We ran r2SCAN+rVV10 on Al_Ge point defect in unsupported puckered 2D GeSe (remark: not checked against measurements) and found that its formation energy when neutral (from fcc Al and diamond-structure Ge) is -0.59 eV.
When Si–O bond cleavage in Si(OH)$_{3}$-OH by H2O in the aqueous phase (extra explicit H2O: 6, medium: pure water, mechanism: associative) is calculated with ωB97M-V/SMD//B3LYP-D4 (remark: this method missed its lab check), the G$_{rel}$ of the reactant complex (RC) at 25 °C, with the infinitely separated reactants set to zero is 5.4 kJ mol⁻¹, the ΔG for forming the first intermediate, an adduct, from the separate reactants at 25 °C is 74.8 kJ mol⁻¹, the ΔG(separated reactants → TS2) at 25 °C with 2 H transfers in TS2 is 79.3 kJ mol⁻¹, the Gibbs free energy change from the separated reactants to the second intermediate, an adduct, at 25 °C is 52.5 kJ mol⁻¹, the Gibbs energy ΔG of the Si–O bond-breaking transition state TS3 at 25 °C referenced to infinitely separated reactants is 52.5 kJ mol⁻¹ and the product-complex free energy at 25 °C, referenced to the free reactants is 9.8 kJ mol⁻¹.
We ran optB86b-vdW on a bilayer of boron phosphide on MoSSe (S-Mo-Se from the bottom) midway between AbA Bc and AbA Ca stacking (sites lettered from the bottom, anions in capitals, strained to a common lattice) (remark: not checked against measurements) and found that its electrostatic potential difference (vacuum above minus vacuum below) is 894.0 mV.
When the reaction Ir(MeCp)(chd)* → Ir(MeCp)* + chd* on Ir(100) (chd: 1,3-cyclohexadiene) is calculated with optB88-vdW//rev-vdW-DF2 (remark: this method puts whole depositions too far uphill; an adsorbate's ring lies on the surface, and has nearly left its metal), the reaction energy for separately adsorbed reactants and products is -1.21 eV.
When the second transition state for Zr–O bond cleavage in Zr(OH)$_{3}$-OZr(OH)$_{3}$ (ZrO$_{2}$ cluster model) by HF in aqueous solution (4 further explicit waters, etchant at 1 mol/L, a path on which the metal first binds the new group; at this point: 2 H transfers) is calculated with B3LYP-D4/C-PCM, the distance between the central Zr and the leaving O is 2.096 Å and the magnitude of the imaginary frequency ν‡ is 588 cm^-1.
We ran HSE06 on Ca on Hf's site next to interstitial H in monoclinic HfO2 (space group P21/c) (charge 0, spin 1/2, about C1 symmetry, nucleus: H with 1 O at 0.99 Å, 1 Ca at 2.18 Å and 1 Hf at 2.43 Å, part of the defect, 2.99 Å from the atom with the most spin) (remark: this charge is never the stable one) and found that its smallest-magnitude principal value of the ¹H hyperfine tensor is -1.80 MHz, its ¹H principal hyperfine coupling constant (intermediate in magnitude) is -3.36 MHz and its largest-magnitude eigenvalue of A(¹H) is 3.89 MHz.
When an added F atom (bonded to 1 Ga at 1.92 Å and 1 In at 2.09 Å with an angle of 131°; 2.5 Å into the amorphous InGa3Zn2O8 from the interface) at an O vacancy with added 2 F (charge 0; 2.4 Å into the amorphous InGa3Zn2O8 from the interface) in a stack of all-amorphous HfO$_{2}$-on-InGa$_{3}$Zn$_{2}$O$_{8}$ stack is calculated with HSE06 ΔSCF (remark: atoms' shifts narrowly missed their lab check; one small model of the interface), the F 1s core level to amorphous InGa$_{3}$Zn$_{2}$O$_{8}$ VBM energy separation (calibrated to one measured peak) is 682.59 eV.
We ran RPBE//rev-vdW-DF2 on the reaction Ti(N(CH3)2)3(Cp)* → Ti(N(CH3)2)2(Cp)* + N(CH3)2* on Si-terminated C54-TiSi2(111) precovered with 4.4 I per nm² (in-plane cell area 1.82 nm²) (remark: the layer rearranges into a higher form than its reference, and a lower one may exist) and found that its transition-state energy referenced to the vapour-phase reactant is 2.64 eV.
When the aqueous conversion of [VO(NH3)(OH)(H2O)3]⁺ (distorted octahedral, doublet) to [VO(NH3)(OH)(H2O)2]⁺ (trigonal bipyramidal, doublet) (reaction balanced with liquid water) is calculated with r2SCAN-D4/SMD//B3LYP-D4 with no outer waters (remark: not checked against measurements), the ΔG° at 25 °C is 2.1 kJ mol⁻¹.
When an ordered monolayer of the thiol C8H18S (R-SH → RS* + ½ H2, R = octyl) on bare Ru(10-10) (4.36 molecules per nm², 1 per cell) is calculated with optB88-vdW on rev-vdW-DF2 geometries (remark: not checked against measurements), the average reaction energy per adsorbate (uncoated surface and gas as reference, negative = favourable) is -3.22 eV.
When a surface Ni atom (bonded to 4 Si, and to Cl of the adsorbate; 0.1 Å above the adsorbate-free surface's top heavy atom; one of 2 alike) beside intact adsorbed PCl3 on bare (010) surface of NiSi (space group Pnma, b < a and b < c) (adsorbate coverage of 0.89 per nm²) is calculated with PBEsol ΔSCF on r2SCAN+rVV10 geometries (remark: its lab check passed, but had no case like this; the thin slab distorts; the surface is metastable, as it has a lower form; at best metastable, as a reacted form is lower), the ΔBE(Ni 2p3/2) vs. the substrate peak is -0.75 eV.
When Mg at the coincidence interface of Mo(110) with bcc Ta(110) (substituting on the most compressed Mo site, one solute atom per 0.63 nm², matched at 9:8 surface cells, rotated by 19.5°, Ta strained by 1.1% and 1.1%) is calculated with r2SCAN (remark: not checked against measurements; an idealized interface, with no sites tried inside the Ta; an atom of the conductor has entered the other material), the E$_{seg}$ vs. substitutional solute in bulk Mo (E$_{seg}$ < 0: segregation favored) is 0.20 eV.
When a Ga self-interstitial complexed with a Mg dopant on a Ga site in β-gallium(III) oxide (space group C2/m) (charge +1, spin 1/2, on the Ga site with 6 O at a mean 2.00 Å, about C1 symmetry, nucleus: O with 4 Ga at 1.90 to 2.11 Å, 1.91 Å from the atom with the most spin) is calculated with r2SCAN on HSE06 geometries (remark: this charge is never the stable one; in a test radical the isotropic part was over 25% off the all-electron value), the ¹⁷O Fermi contact term is -79.2 MHz and the ¹⁷O anisotropic hfi parameter (A∥ − a)/2 is -9.34 MHz.
We ran LAK with a full core hole on r2SCAN geometries on an O atom (neighbours In at 2.09 Å (which has 5 O), In at 2.14 Å (4 O), In at 2.21 Å (5 O), In at 2.21 Å (6 O)) in low-density non-crystalline InGaZnO$_{4}$ (mass density 5.53 g/cm³) (pristine structure from quench run 7, 1 eV line broadening, absolute energy scale set by the measured peak of ZnO) (remark: such values missed their lab check; a learned potential made the glass) and found that its oxygen K-edge photoabsorption onset (defined by σ reaching 0.25 Mb) is 531.82 eV, its O K-edge XAS centroid (528–548 eV) is 538.29 eV, its X-ray absorption peak energy E$_{p}$ (O K edge, 1st of 3 peaks) is 534.0 eV, its O K-edge NEXAFS peak energy (2nd peak out of 3) is 537.1 eV and its position of the 3rd of 3 oxygen K-edge X-ray absorption peaks is 540.7 eV.
We ran DD-PBE0 on HSE06 geometries on a B dopant on a C site complexed with an Al dopant on a Si site in 4H-silicon carbide (4H polytype, charge +1, spin 1/2, on the hexagonal site of Si and the quasi-cubic site of C, about Cs symmetry, nucleus: Al with 3 C at 1.93 Å and 1 B at 2.38 Å, part of the defect, 2.38 Å from the atom with the most spin) (remark: this charge is never the stable one; probably depends on the cell's size) and found that its e²qQ/h of ²⁷Al is 26.9 MHz and its spin-up minus spin-down electron count in the atom's Voronoi cell is 0.002 electrons.
We ran ωB97X-D3(BJ) on WH$_{2}$(CH$_{3}$)$_{4}$ + H$_{2}$ → WH$_{3}$(CH$_{3}$)$_{3}$ + CH$_{4}$ (gas-phase protonolysis) and found that its first reactant's reacting W–C bond length is 2.10 Å, its Mayer bond index for the W-C bond that reacts in the first reactant is 1.10, its Hirshfeld charge of W in the first reactant is 0.54 e, its r_H–H (reacting bond, reactant 2) is 0.76 Å and its MBO(H–H) for the reacting bond in the second reactant is 1.00.
When a H interstitial complexed with a Sc dopant on a Zr site in monoclinic zirconium dioxide (charge +1, spin 1/2, about C1 symmetry, nucleus: Sc with 7 O at 2.11 to 2.27 Å and 1 H at 2.28 Å, part of the defect, 2.27 Å from the atom with the most spin) is calculated with r2SCAN on HSE06 geometries (remark: a lower, rearranged state exists), the spin-up minus spin-down electron count in the atom's Voronoi cell is -0.011 electrons.
We ran r2SCAN on an In atom (bonded to 5 O; 3.72 Å from the defect) at an O vacancy (charge +2; the missing O was bonded to 3 In; nearest metals In at 1.9 Å, In at 2.1 Å, In at 3.0 Å, In at 3.6 Å and In at 3.7 Å) in amorphous ternary oxide containing indium and zinc in a mole ratio of 5 to 1 (remark: not checked against measurements; a learned potential made the glass; includes a lasting rearrangement of the glass; without the cell's charged background, about 0.2 eV higher per unit of positive charge; with the core hole its sign may differ) and found that its In 1s BE shift (initial state only) vs. mean In BE of the defect-free film is 0.02 eV and its In 1s binding energy shift in the initial-state approximation, relative to the same atom without the defect is -0.01 eV.
When a Ga atom (bonded to 4 O; 3.09 Å from the defect) at interstitial H (charge +1; as a hydroxyl; nearest metals Ga at 2.3 Å, Zn at 2.5 Å, Zn at 2.5 Å, Ga at 2.9 Å and Ga at 3.1 Å) in amorphous Ga-Zn oxide (Ga:Zn = 2:1) is calculated with r2SCAN (remark: such values missed their lab check; a learned potential made the glass), the ⁷¹Ga quadrupolar coupling constant C_Q is 18.7 MHz and the quadrupolar asymmetry parameter η$_{Q}$ is 0.36.
When S substituting for Si at the tetragonal WSi$_{2}$(110)/Ti-terminated TiN(111) coincidence interface (solute coverage 1 atom per 0.71 nm², 4:9 coincidence cell, 0.2° rotation, TiN strained 1.2% and 0.4%) is calculated with RPBE (remark: not checked against measurements; an idealized interface, with no sites tried inside the TiN), the segregation energy at the most stable site, relative to a substitutional site in bulk WSi$_{2}$ (negative = favorable segregation) is -1.48 eV.
When a Ti dopant on a Mg site complexed with a Li dopant on a Mg site in MgO (magnesium oxide) (charge 0, spin 1/2, about Cs symmetry, nucleus: O with 5 Mg at 2.11 to 2.13 Å and 1 Ti at 2.13 Å, 2.13 Å from the atom with the most spin) is calculated with DD-PBE0 on HSE06 geometries, the ¹⁷O Fermi contact term is 0.72 MHz, the ¹⁷O anisotropic hfi parameter (A∥ − a)/2 is -3.36 MHz, the C$_{Q}$(¹⁷O) is -0.72 MHz and the spin-up minus spin-down electron count in the atom's Voronoi cell is 0.024 electrons.
When gaseous ZrCpH (name: (cyclopentadienyl)hydridozirconium) is calculated with binary-encounter-Bethe (BEB) theory on G0W0 levels//ωB97X-D3(BJ) (remark: not checked against measurements), the electron-impact TICS at 50 eV is 18.3 Å², the electron-impact TICS at 70 eV is 18.7 Å², the electron-impact TICS at 100 eV is 17.7 Å², the electron-impact TICS at 200 eV is 13.6 Å², the electron-impact TICS at 500 eV is 7.84 Å² and the electron-impact TICS at 1000 eV is 4.71 Å².
We ran PBEsol on HSE06 geometries on a F interstitial complexed with a B dopant on a Si site in zincblende SiGe (an ordered alloy, charge -1, spin 1/2, about C3v symmetry, nucleus: Si with 4 Ge at 2.40 to 2.41 Å, 5.97 Å from the atom with the most spin, mean of 6 alike) (remark: this charge is never the stable one; probably depends on the cell's size; the isotropic part lacks core polarization) and found that its ²⁹Si Fermi contact term is -10.9 MHz and its anisotropic ²⁹Si hyperfine constant b (A∥ = a + 2b) is -0.45 MHz.
When an O self-interstitial complexed with an O self-interstitial in A-lanthana (charge -2, on the O site with 6 La at 2.73 Å, atom: O with 1 O at 1.46 Å and 4 La at 2.46 to 3.19 Å, part of the defect) is calculated with r2SCAN ΔSCF (remark: such values missed their lab check), the O 1s core-level shift with respect to the site-averaged pristine bulk value is 2.53 eV, the initial-state contribution to the O 1s core-level shift relative to the average over O sites in the perfect crystal is 2.12 eV and the final-state term of the O 1s CLS (referenced to the mean of all O sites in the defect-free bulk) is 0.41 eV.